Within harmonic transition-state theory on RPBE//rev-vdW-DF2, CH$_3$OH(ads) → CH$_2$OH(ads) + H(ads) on Me-amd-precovered (2.4 nm⁻²) Ru(10-15) (1.69 nm² cell, Me-amd: N,N'-dimethylacetamidinate) is found to have a log10(k$_{rev}$/s⁻¹) at 300 °C, per site at unit coverages of 6.6.
Within harmonic transition-state theory on optB88-vdW//rev-vdW-DF2, H elimination from adsorbed SiH$_4$ to adsorbed SiH$_3$ on Si-terminated PtSi(011) (lattice axes b < a < c) carrying 17.7 Pt/nm² (slab cell with a surface area of 1.58 nm²) (remark: the same calculation in rev-vdW-DF2 missed its lab check on clean surfaces' barriers; a bond is so stretched that an adsorbate may be little more than its pieces; the saddle has no imaginary mode on a rigid slab) is found to have a log10(k$_{rev}$/s⁻¹) at 300 °C, per site at unit coverages of -2.8.
Within harmonic transition-state theory on rev-vdW-DF2, the reaction SiH2Cl2* → SiHCl2* + H* on Ru/Si-terminated CsCl-type RuSi(110) precovered with 3.1 PF3 per nm² (0.97 nm² cell) (remark: this method missed its lab check on clean surfaces' barriers) is found to have a log10(k$_{rev}$/s⁻¹) at 300 °C, per site at unit coverages of 9.4 and a log10 of the probability of reaction per impinging gas molecule at 300 °C, provided the layer does not block it of 0.0.
the reaction Zr(CH3CH(CH2)CH3)CpCl2* → Zr(CH3C(CH2)CH3)CpCl2* + H* on Al-terminated D023-ZrAl3(110) was studied in harmonic transition-state theory on r²SCAN+rVV10//rev-vdW-DF2 (remark: the same calculation in rev-vdW-DF2 missed its lab check on barriers; a bond is so stretched that an adsorbate may be little more than its pieces; the barrier may be too low, as DFT didn't follow the whole path), where its log10(k$_{rev}$/s⁻¹) at 300 °C, per site at unit coverages equals 10.1.